Relaxed structures from a DFT study of Ta on Ga's site in GaP (F-43m)

They can include metastable forms and reference structures, such as a clean host or a free molecule. Learned potentials proposed many of the starting structures, and made any amorphous part.

A periodic cell (Ga127P128Ta, charge +1, net moment 1 μB), relaxed in HSE06:
256
Lattice="-10.9302 10.9302 10.9302 10.9302 -10.9302 10.9302 10.9302 10.9302 -10.9302" pbc="T T T"
Ga 10.906 8.164 -8.155
Ga 8.164 10.906 -8.155
P 6.829 6.83 -6.828
P 12.3 6.821 -6.814
P 9.559 9.559 -6.81
P 6.821 12.3 -6.814
Ga 5.462 5.462 -5.463
Ga 10.924 5.456 -5.453
Ga 5.456 10.925 -5.453
Ga 8.188 8.188 -5.449
P 6.83 4.097 -4.098
P 12.297 4.095 -4.094
P 4.097 6.83 -4.098
P 9.562 6.827 -4.091
P 6.827 9.562 -4.091
P 4.095 12.297 -4.094
Ga 10.929 2.73 -2.73
Ga 16.386 2.739 -2.74
Ga 8.195 5.46 -2.727
Ga 13.661 5.465 -2.731
Ga 5.46 8.195 -2.727
Ga 10.928 8.195 -2.726
Ga 2.729 10.929 -2.73
Ga 8.195 10.928 -2.726
Ga 5.465 13.661 -2.731
Ga 2.739 16.387 -2.74
P 6.833 1.365 -1.368
P 12.296 1.365 -1.366
P 4.096 4.096 -1.372
P 9.564 4.096 -1.365
P 15.028 4.098 -1.366
P 6.828 6.828 -1.365
P 12.296 6.83 -1.364
P 4.096 9.564 -1.365
P 9.562 9.562 -1.363
P 1.365 12.296 -1.366
P 6.829 12.297 -1.364
P 4.098 15.028 -1.365
Ta 0 0 0
Ga 5.476 0 0
Ga 10.93 0 0
Ga 16.384 0 0
Ga 8.199 2.731 0.001
Ga 13.66 2.731 -0.001
Ga 2.754 2.755 0.032
Ga 0 5.476 0
Ga 5.464 5.465 0.004
Ga 10.93 5.463 0
Ga 2.731 8.2 0.001
Ga 8.195 8.196 0.001
Ga 0 10.93 0
Ga 5.463 10.93 0
Ga 2.731 13.661 -0.001
Ga 0 16.384 0
P 1.384 -1.384 1.416
P 6.833 -1.366 1.368
P 12.296 -1.365 1.366
P 17.752 -1.365 1.371
P -1.385 1.384 1.416
P 4.107 1.364 1.371
P 9.564 1.365 1.366
P 15.027 1.365 1.368
P 1.364 4.108 1.371
P 6.832 4.098 1.366
P 12.296 4.096 1.365
P -1.366 6.833 1.368
P 4.098 6.832 1.366
P 9.563 6.83 1.364
P 1.365 9.564 1.366
P 6.83 9.564 1.364
P -1.365 12.296 1.366
P 4.096 12.296 1.365
P 1.365 15.027 1.368
P -1.365 17.752 1.371
Ga 5.468 -2.728 2.734
Ga 10.929 -2.73 2.73
Ga 16.386 -2.739 2.74
Ga 8.2 0.002 2.735
Ga 13.66 -0.002 2.735
Ga 5.473 2.739 2.74
Ga 10.931 2.73 2.73
Ga 16.392 2.727 2.734
Ga -2.728 5.468 2.734
Ga 2.739 5.474 2.74
Ga 8.199 5.465 2.731
Ga 13.665 5.46 2.728
Ga 0.001 8.2 2.735
Ga 5.465 8.199 2.731
Ga 10.932 8.195 2.726
Ga -2.73 10.929 2.73
Ga 2.729 10.931 2.73
Ga 8.195 10.932 2.726
Ga -0.002 13.66 2.735
Ga 5.46 13.665 2.728
Ga -2.739 16.387 2.74
Ga 2.727 16.392 2.734
Ga 2.766 0.024 2.775
Ga 0.023 2.766 2.775
P 6.829 -4.097 4.098
P 12.297 -4.095 4.094
P 4.108 -1.37 4.117
P 9.564 -1.366 4.099
P 15.027 -1.367 4.102
P 1.37 1.371 4.12
P 6.833 1.366 4.102
P 12.296 1.366 4.099
P -1.37 4.109 4.117
P 4.1 4.1 4.102
P 9.563 4.095 4.094
P 15.03 4.097 4.098
P -4.098 6.83 4.098
P 1.366 6.833 4.102
P 6.83 6.83 4.095
P 12.298 6.827 4.091
P -1.366 9.564 4.099
P 4.095 9.563 4.094
P 9.563 9.564 4.09
P -4.095 12.297 4.094
P 1.365 12.296 4.099
P 6.827 12.298 4.091
P -1.367 15.027 4.102
P 4.097 15.03 4.098
Ga 5.462 -5.462 5.463
Ga 2.732 -2.732 5.478
Ga 8.196 -2.73 5.463
Ga 13.659 -2.734 5.467
Ga 0 0 5.482
Ga 5.474 0.005 5.478
Ga 10.93 0 5.465
Ga -2.733 2.732 5.478
Ga 2.741 2.742 5.481
Ga 8.2 2.734 5.467
Ga 13.663 2.73 5.463
Ga -5.463 5.462 5.463
Ga 0.005 5.474 5.478
Ga 5.468 5.468 5.467
Ga 10.935 5.456 5.453
Ga -2.73 8.196 5.463
Ga 2.733 8.201 5.467
Ga 8.198 8.198 5.452
Ga 0 10.93 5.465
Ga 5.456 10.936 5.453
Ga -2.734 13.66 5.467
Ga 2.729 13.664 5.463
P 6.829 -6.83 6.828
P 4.1 -4.1 6.835
P 9.563 -4.097 6.828
P 1.366 -1.367 6.84
P 6.835 -1.367 6.836
P 12.295 -1.366 6.831
P -1.367 1.367 6.84
P 4.102 1.368 6.839
P 9.564 1.366 6.831
P -4.1 4.1 6.835
P 1.368 4.103 6.839
P 6.832 4.1 6.832
P 12.296 4.097 6.828
P -6.83 6.83 6.828
P -1.367 6.835 6.836
P 4.1 6.833 6.832
P 9.56 6.821 6.814
P -4.097 9.564 6.828
P 1.366 9.565 6.832
P 6.821 9.561 6.814
P -1.366 12.296 6.832
P 4.096 12.297 6.828
Ga 8.191 -5.457 8.19
Ga 13.658 -5.462 8.196
Ga 5.464 -2.731 8.2
Ga 10.928 -2.73 8.196
Ga 2.734 0.002 8.204
Ga 8.2 0.001 8.2
Ga 0.001 2.735 8.204
Ga 5.469 2.735 8.203
Ga 10.932 2.73 8.196
Ga -2.731 5.465 8.2
Ga 2.735 5.47 8.203
Ga 8.202 5.462 8.196
Ga -5.457 8.191 8.19
Ga 0.001 8.2 8.2
Ga 5.461 8.203 8.196
Ga 10.954 8.164 8.155
Ga -2.73 10.928 8.196
Ga 2.73 10.932 8.196
Ga 8.164 10.954 8.155
Ga -5.462 13.658 8.196
P 9.545 9.546 9.514
P 9.566 -6.822 9.56
P 6.832 -4.098 9.565
P 12.295 -4.097 9.563
P 4.1 -1.367 9.566
P 9.565 -1.366 9.564
P 1.367 1.368 9.567
P 6.833 1.366 9.565
P -1.367 4.1 9.566
P 4.102 4.102 9.565
P 9.564 4.097 9.563
P -4.098 6.832 9.565
P 1.366 6.834 9.565
P 6.834 6.834 9.559
P 12.294 6.822 9.56
P -6.823 9.566 9.56
P -1.367 9.565 9.564
P 4.096 9.565 9.563
P 6.822 12.295 9.56
Ga 8.175 -8.175 10.898
Ga 5.465 -5.466 10.926
Ga 2.734 -2.735 10.929
Ga 8.198 -2.73 10.929
Ga 0 0 10.93
Ga 5.467 0 10.93
Ga -2.735 2.735 10.929
Ga 2.734 2.734 10.931
Ga 8.198 2.73 10.931
Ga -5.466 5.466 10.926
Ga 0 5.467 10.93
Ga 5.465 5.465 10.934
Ga -8.176 8.175 10.898
Ga -2.731 8.199 10.929
Ga 2.73 8.199 10.931
Ga 8.175 8.175 10.962
P 6.834 -6.834 12.302
P 4.102 -4.102 12.295
P 1.367 -1.368 12.294
P 6.833 -1.366 12.295
P -1.368 1.368 12.294
P 4.1 1.366 12.295
P -4.103 4.102 12.295
P 1.366 4.1 12.295
P 6.832 4.098 12.296
P -6.835 6.834 12.302
P -1.367 6.834 12.295
P 4.097 6.832 12.296
Ga 5.469 -2.735 13.658
Ga 2.734 -0.002 13.657
Ga -0.002 2.735 13.657
Ga 5.464 2.731 13.661
Ga -2.736 5.47 13.658
Ga 2.73 5.465 13.661
P 4.102 -1.368 15.021
P 1.366 1.367 15.021
P -1.368 4.103 15.021
P 4.1 4.1 15.025
Ga 2.741 -2.742 16.379
Ga 0 0 16.378
Ga 5.474 -0.006 16.383
Ga -2.742 2.742 16.379
Ga 2.732 2.732 16.382
Ga -0.006 5.474 16.383
P 1.37 -1.371 17.741
P -1.371 1.371 17.741
P 4.109 1.37 17.744
P 1.369 4.109 17.744
Ga 2.766 -0.024 19.085
Ga -0.024 2.766 19.085
P 1.384 1.384 20.444

A periodic cell (Ga127P128Ta, net moment 2 μB), relaxed in HSE06:
256
Lattice="-10.9302 10.9302 10.9302 10.9302 -10.9302 10.9302 10.9302 10.9302 -10.9302" pbc="T T T"
Ga 10.928 8.176 -8.176
Ga 8.176 10.928 -8.176
P 6.831 6.831 -6.831
P 12.299 6.817 -6.817
P 9.562 9.562 -6.828
P 6.817 12.299 -6.817
Ga 5.465 5.465 -5.466
Ga 10.929 5.457 -5.457
Ga 8.197 8.197 -5.463
Ga 5.456 10.929 -5.457
P 6.833 4.1 -4.1
P 12.296 4.094 -4.094
P 4.1 6.834 -4.1
P 9.564 6.83 -4.098
P 6.83 9.564 -4.098
P 4.094 12.297 -4.094
Ga 5.469 2.734 -2.734
Ga 10.93 2.729 -2.729
Ga 16.393 2.733 -2.733
Ga 2.734 5.469 -2.734
Ga 8.198 5.465 -2.732
Ga 13.662 5.465 -2.731
Ga 5.465 8.199 -2.732
Ga 10.93 8.197 -2.733
Ga 2.729 10.93 -2.729
Ga 8.197 10.93 -2.733
Ga 5.465 13.662 -2.731
Ga 2.733 16.393 -2.733
P 1.403 1.404 -1.403
P 6.832 1.366 -1.366
P 12.297 1.365 -1.365
P 17.758 1.367 -1.367
P 4.113 4.113 -1.369
P 9.564 4.098 -1.365
P 15.028 4.1 -1.366
P 1.366 6.832 -1.366
P 6.836 6.836 -1.366
P 12.296 6.832 -1.366
P 4.098 9.564 -1.366
P 9.565 9.565 -1.367
P 1.365 12.297 -1.365
P 6.832 12.296 -1.366
P 4.099 15.028 -1.366
P 1.367 17.758 -1.367
Ta 0 0 0
Ga 5.465 0 0
Ga 10.93 0 0
Ga 16.394 0 0
Ga 8.197 2.733 0
Ga 13.663 2.733 0
Ga 2.754 2.755 0.002
Ga 0 5.466 0
Ga 5.473 5.474 0.001
Ga 10.93 5.465 0
Ga 2.733 8.198 0
Ga 8.2 8.201 0.001
Ga 0 10.93 0
Ga 5.465 10.93 0
Ga 2.732 13.663 0
Ga 0 16.395 0
P 1.403 -1.404 1.403
P 6.831 -1.366 1.367
P 12.297 -1.365 1.365
P 17.758 -1.368 1.368
P -1.404 1.404 1.404
P 4.102 1.368 1.368
P 9.563 1.365 1.365
P 15.029 1.366 1.366
P 1.368 4.103 1.368
P 6.833 4.1 1.366
P 12.296 4.098 1.366
P -1.367 6.832 1.366
P 4.1 6.833 1.366
P 9.564 6.832 1.366
P 1.365 9.563 1.365
P 6.832 9.565 1.366
P -1.366 12.297 1.365
P 4.098 12.297 1.366
P 1.366 15.029 1.367
P -1.368 17.758 1.368
Ga 5.469 -2.734 2.734
Ga 10.929 -2.73 2.73
Ga 16.393 -2.734 2.733
Ga 8.197 0 2.733
Ga 13.663 0 2.733
Ga 5.467 2.734 2.734
Ga 10.93 2.73 2.73
Ga 16.391 2.733 2.734
Ga -2.734 5.469 2.734
Ga 2.733 5.467 2.733
Ga 8.198 5.465 2.732
Ga 13.662 5.465 2.732
Ga 0 8.198 2.733
Ga 5.465 8.199 2.732
Ga 10.93 8.197 2.733
Ga -2.73 10.93 2.73
Ga 2.729 10.931 2.73
Ga 8.197 10.93 2.733
Ga 0 13.663 2.733
Ga 5.465 13.662 2.732
Ga -2.734 16.393 2.733
Ga 2.733 16.391 2.734
Ga 2.754 0.002 2.754
Ga 0.002 2.754 2.754
P 6.833 -4.1 4.1
P 12.296 -4.094 4.094
P 4.112 -1.369 4.113
P 9.564 -1.366 4.099
P 15.028 -1.366 4.1
P 1.368 1.368 4.103
P 6.832 1.366 4.1
P 12.296 1.366 4.098
P -1.37 4.113 4.113
P 4.098 4.099 4.099
P 9.564 4.094 4.094
P 15.027 4.1 4.1
P -4.1 6.833 4.1
P 1.366 6.833 4.1
P 6.83 6.83 4.097
P 12.296 6.83 4.098
P -1.366 9.564 4.099
P 4.094 9.564 4.094
P 9.563 9.564 4.099
P -4.095 12.297 4.094
P 1.365 12.296 4.099
P 6.83 12.297 4.098
P -1.367 15.028 4.1
P 4.1 15.027 4.1
Ga 5.465 -5.466 5.466
Ga 10.928 -5.457 5.457
Ga 2.734 -2.734 5.469
Ga 8.198 -2.732 5.465
Ga 13.662 -2.732 5.465
Ga 0 0 5.466
Ga 5.473 0.001 5.474
Ga 10.93 0 5.465
Ga -2.734 2.734 5.469
Ga 2.733 2.734 5.467
Ga 8.198 2.732 5.465
Ga 13.662 2.732 5.465
Ga -5.466 5.466 5.466
Ga 0.001 5.474 5.474
Ga 5.464 5.465 5.465
Ga 10.931 5.457 5.457
Ga -2.732 8.198 5.466
Ga 2.731 8.199 5.465
Ga 8.196 8.196 5.461
Ga -5.457 10.929 5.457
Ga 0 10.93 5.465
Ga 5.456 10.932 5.457
Ga -2.732 13.662 5.465
Ga 2.731 13.662 5.465
P 6.831 -6.832 6.832
P 12.3 -6.817 6.818
P 4.1 -4.1 6.834
P 9.564 -4.098 6.831
P 1.366 -1.366 6.832
P 6.836 -1.367 6.836
P 12.296 -1.366 6.832
P -1.367 1.366 6.832
P 4.099 1.366 6.833
P 9.564 1.366 6.832
P -4.1 4.1 6.834
P 1.366 4.1 6.833
P 6.83 4.097 6.83
P 12.296 4.097 6.831
P -6.832 6.831 6.832
P -1.367 6.836 6.836
P 4.096 6.83 6.83
P 9.56 6.817 6.818
P -4.098 9.564 6.831
P 1.366 9.565 6.832
P 6.817 9.561 6.818
P -6.818 12.3 6.818
P -1.367 12.296 6.832
P 4.097 12.297 6.831
Ga 10.928 -8.175 8.176
Ga 8.197 -5.463 8.197
Ga 5.465 -2.732 8.199
Ga 10.93 -2.733 8.198
Ga 2.732 0 8.198
Ga 8.2 0 8.201
Ga 0 2.733 8.198
Ga 5.465 2.731 8.199
Ga 10.93 2.733 8.198
Ga -2.732 5.465 8.199
Ga 2.731 5.465 8.199
Ga 8.196 5.461 8.197
Ga -5.464 8.197 8.197
Ga 0 8.201 8.201
Ga 5.461 8.196 8.197
Ga 10.932 8.176 8.176
Ga -8.176 10.928 8.176
Ga -2.733 10.93 8.198
Ga 2.732 10.93 8.198
Ga 8.175 10.932 8.176
P 9.526 9.526 9.527
P 9.563 -6.828 9.563
P 6.83 -4.098 9.564
P 4.098 -1.366 9.564
P 9.565 -1.367 9.565
P 1.365 1.365 9.563
P 6.831 1.366 9.565
P -1.366 4.098 9.564
P 4.094 4.094 9.564
P 9.564 4.098 9.564
P -4.098 6.83 9.564
P 1.366 6.832 9.565
P 6.817 6.817 9.561
P -6.828 9.563 9.563
P -1.367 9.565 9.566
P 4.098 9.564 9.564
Ga 8.176 -8.176 10.928
Ga 5.456 -5.457 10.929
Ga 2.729 -2.73 10.93
Ga 8.197 -2.733 10.93
Ga 0 0 10.93
Ga 5.465 0 10.93
Ga -2.73 2.73 10.93
Ga 2.729 2.729 10.931
Ga 8.197 2.732 10.931
Ga -5.457 5.457 10.929
Ga -0.001 5.465 10.93
Ga 5.456 5.456 10.932
Ga -8.176 8.176 10.928
Ga -2.733 8.198 10.931
Ga 2.732 8.197 10.93
Ga 8.175 8.175 10.933
P 6.817 -6.818 12.3
P 4.094 -4.094 12.297
P 1.365 -1.365 12.297
P 6.832 -1.367 12.296
P -1.365 1.365 12.297
P 4.098 1.365 12.297
P -4.095 4.094 12.297
P 1.365 4.098 12.297
P 6.83 4.097 12.297
P -6.818 6.817 12.3
P -1.367 6.832 12.296
P 4.097 6.83 12.297
Ga 5.465 -2.732 13.662
Ga 2.732 0 13.663
Ga 0 2.733 13.663
Ga 5.465 2.732 13.662
Ga -2.732 5.465 13.662
Ga 2.731 5.465 13.662
P 4.099 -1.367 15.028
P 1.366 1.366 15.029
P -1.367 4.1 15.028
P 4.1 4.1 15.027
Ga 2.733 -2.733 16.394
Ga 0 0 16.395
Ga -2.734 2.733 16.393
Ga 2.733 2.734 16.392
P 1.367 -1.368 17.758
P -1.368 1.368 17.758

A periodic cell (Ga127P128Ta, charge -1, net moment 3 μB), relaxed in r2SCAN:
256
Lattice="-10.9039 10.9039 10.9039 10.9039 -10.9039 10.9039 10.9039 10.9039 -10.9039" pbc="T T T"
P 12.257 9.524 -9.523
P 9.523 12.257 -9.523
Ga 10.916 8.168 -8.168
Ga 8.168 10.916 -8.168
P 6.819 6.819 -6.819
P 12.271 6.793 -6.793
P 9.541 9.541 -6.823
P 6.792 12.271 -6.792
Ga 5.457 5.457 -5.457
Ga 8.185 8.185 -5.458
Ga 10.902 10.902 -5.462
Ga 10.911 5.44 -5.44
Ga 13.631 8.17 -5.449
Ga 5.439 10.911 -5.44
Ga 8.169 13.632 -5.448
P 6.821 4.094 -4.093
P 12.268 4.077 -4.077
P 4.093 6.821 -4.093
P 9.543 6.816 -4.091
P 6.815 9.543 -4.091
P 4.077 12.268 -4.077
Ga 5.456 2.732 -2.732
Ga 10.905 2.718 -2.718
Ga 16.362 2.72 -2.72
Ga 13.632 5.448 -2.723
Ga 2.732 5.456 -2.732
Ga 8.183 5.456 -2.728
Ga 5.456 8.183 -2.728
Ga 10.905 8.179 -2.73
Ga 2.718 10.905 -2.718
Ga 8.178 10.906 -2.73
Ga 5.448 13.632 -2.723
Ga 2.72 16.363 -2.72
P 1.477 1.477 -1.477
P 6.814 1.365 -1.365
P 12.269 1.358 -1.358
P 17.726 1.363 -1.362
P 4.118 4.118 -1.368
P 9.541 4.089 -1.362
P 14.994 4.087 -1.362
P 1.365 6.814 -1.365
P 6.826 6.826 -1.365
P 12.267 6.815 -1.363
P 4.089 9.541 -1.362
P 9.543 9.543 -1.365
P 1.358 12.269 -1.358
P 6.815 12.267 -1.363
P 4.087 14.994 -1.362
P 1.362 17.726 -1.363
Ta 0.079 0.08 -0.079
Ga 5.446 0.003 -0.003
Ga 10.903 -0.001 0.001
Ga 16.366 -0.002 0.002
Ga 8.176 2.727 0
Ga 13.633 2.724 0.003
Ga 2.763 2.763 0.004
Ga 0.002 5.447 -0.003
Ga 5.469 5.469 0
Ga 10.904 5.452 0.001
Ga 16.35 5.454 0.004
Ga 2.727 8.176 0
Ga 8.184 8.184 0.001
Ga -0.001 10.903 0.001
Ga 5.452 10.904 0.001
Ga 2.724 13.633 0.003
Ga -0.002 16.366 0.002
Ga 5.454 16.351 0.004
P 6.81 -1.363 1.363
P 12.269 -1.36 1.361
P 17.727 -1.363 1.363
P 4.089 1.364 1.364
P 9.539 1.362 1.362
P 14.997 1.363 1.363
P 1.364 4.089 1.364
P 6.815 4.09 1.364
P 12.266 4.088 1.363
P 17.707 4.096 1.367
P -1.363 6.811 1.363
P 4.09 6.816 1.364
P 9.542 6.816 1.364
P 14.988 6.818 1.363
P 1.361 9.539 1.362
P 6.816 9.542 1.364
P -1.361 12.269 1.361
P 4.088 12.267 1.363
P 1.363 14.997 1.363
P 6.817 14.988 1.363
P -1.363 17.727 1.363
P 4.096 17.708 1.367
Ga 5.449 -2.728 2.728
Ga 10.903 -2.719 2.719
Ga 16.362 -2.719 2.719
Ga 2.728 -0.019 2.726
Ga 8.174 -0.001 2.725
Ga 13.633 0.002 2.725
Ga -0.019 2.728 2.726
Ga 5.449 2.722 2.724
Ga 10.903 2.723 2.724
Ga 16.352 2.728 2.734
Ga -2.728 5.45 2.728
Ga 2.721 5.449 2.724
Ga 8.178 5.451 2.726
Ga 13.626 5.453 2.728
Ga -0.001 8.174 2.725
Ga 5.45 8.178 2.726
Ga 10.903 8.179 2.73
Ga -2.72 10.903 2.72
Ga 2.723 10.903 2.724
Ga 8.178 10.903 2.73
Ga 0.002 13.634 2.725
Ga 5.453 13.626 2.728
Ga -2.719 16.363 2.719
Ga 2.728 16.353 2.734
P 6.816 -4.09 4.09
P 12.268 -4.077 4.077
P 4.096 -1.367 4.1
P 9.539 -1.362 4.088
P 14.995 -1.36 4.088
P 1.362 1.363 4.082
P 6.814 1.361 4.09
P 12.267 1.363 4.089
P -1.367 4.096 4.1
P 4.087 4.087 4.087
P 9.541 4.084 4.086
P 14.988 4.092 4.092
P -4.091 6.816 4.09
P 1.361 6.814 4.09
P 6.813 6.814 4.088
P 12.264 6.814 4.09
P -1.362 9.54 4.088
P 4.084 9.541 4.086
P 9.541 9.541 4.093
P -4.077 12.269 4.077
P 1.363 12.267 4.089
P 6.814 12.265 4.09
P -1.361 14.995 4.088
P 4.092 14.988 4.092
Ga 10.904 -5.435 5.435
Ga 13.632 -2.721 5.448
Ga 2.72 2.72 5.445
Ga 5.448 5.449 5.45
Ga 10.9 5.447 5.45
Ga -5.435 10.904 5.435
Ga 5.446 10.9 5.45
Ga -2.721 13.632 5.448
Ga 5.454 -5.455 5.455
Ga 8.177 -2.726 5.453
Ga 5.454 -0.004 5.457
Ga 10.903 0.001 5.452
Ga 8.176 2.722 5.451
Ga 13.627 2.728 5.456
Ga -5.455 5.454 5.455
Ga -0.004 5.454 5.457
Ga -2.726 8.177 5.453
Ga 2.722 8.176 5.451
Ga 8.176 8.176 5.454
Ga 13.625 8.18 5.455
Ga 0 10.903 5.452
Ga 2.728 13.627 5.456
Ga 8.18 13.625 5.455
P 6.817 -6.817 6.817
P 12.271 -6.786 6.786
P 4.092 -4.092 6.819
P 9.539 -4.088 6.814
P 1.363 -1.363 6.811
P 6.817 -1.363 6.82
P 12.266 -1.363 6.815
P -1.363 1.363 6.811
P 4.087 1.362 6.814
P 9.541 1.363 6.816
P -4.092 4.092 6.819
P 1.361 4.087 6.814
P 6.812 4.085 6.812
P 12.265 4.09 6.817
P -6.817 6.817 6.817
P -1.363 6.818 6.82
P 4.084 6.812 6.812
P 9.537 6.804 6.808
P -4.088 9.54 6.814
P 1.363 9.541 6.816
P 6.804 9.537 6.808
P -6.786 12.272 6.786
P -1.363 12.266 6.815
P 4.09 12.265 6.817
Ga 10.899 -8.141 8.141
Ga -8.141 10.9 8.141
Ga 8.18 -5.455 8.182
Ga 5.453 -2.728 8.182
Ga 10.904 -2.728 8.177
Ga 2.724 -0.002 8.175
Ga 8.18 -0.001 8.181
Ga -0.003 2.724 8.175
Ga 5.448 2.723 8.176
Ga 10.901 2.729 8.18
Ga 2.723 5.448 8.176
Ga 8.169 5.449 8.176
Ga -2.728 5.453 8.181
Ga -5.455 8.18 8.182
Ga -0.001 8.18 8.181
Ga 5.448 8.17 8.176
Ga 10.885 8.178 8.175
Ga -2.728 10.904 8.177
Ga 2.729 10.901 8.18
Ga 8.178 10.885 8.175
P 9.539 -6.815 9.54
P 6.814 -4.09 9.543
P 4.088 -1.362 9.541
P 9.542 -1.365 9.542
P 1.358 1.358 9.539
P 6.815 1.363 9.541
P -1.363 4.088 9.541
P 4.077 4.077 9.54
P 9.541 4.093 9.541
P -4.09 6.814 9.543
P 1.363 6.815 9.541
P 6.793 6.793 9.536
P -6.815 9.54 9.54
P -1.365 9.542 9.542
P 4.093 9.541 9.541
P 9.523 9.524 9.55
Ga 8.178 -8.176 10.923
Ga 2.723 -2.724 10.905
Ga 8.178 -2.73 10.905
Ga -0.001 -0.001 10.904
Ga 5.452 0 10.903
Ga -2.724 2.723 10.905
Ga 2.718 2.719 10.902
Ga 8.179 2.73 10.902
Ga 5.44 5.44 10.897
Ga -0.001 5.452 10.903
Ga -8.176 8.178 10.923
Ga -2.73 8.179 10.905
Ga 2.73 8.179 10.902
Ga 8.168 8.168 10.892
P 1.361 -1.362 12.269
P 6.816 -1.364 12.266
P -1.362 1.362 12.269
P 4.089 1.363 12.267
P 1.362 4.089 12.267
P 6.816 4.091 12.264
P -1.365 6.816 12.266
P 4.091 6.816 12.264
Ga 5.45 -2.726 13.63
Ga 2.727 0 13.632
Ga 0 2.727 13.632
Ga 5.456 2.728 13.625
Ga -2.727 5.451 13.63
Ga 2.728 5.456 13.625
P 4.09 -1.364 14.992
P 1.365 1.365 14.993
P -1.364 4.09 14.992
P 4.093 4.094 14.986
Ga 0.002 0.003 16.361
Ga 2.732 2.732 16.351
P 1.364 -1.364 17.719
P -1.364 1.364 17.719
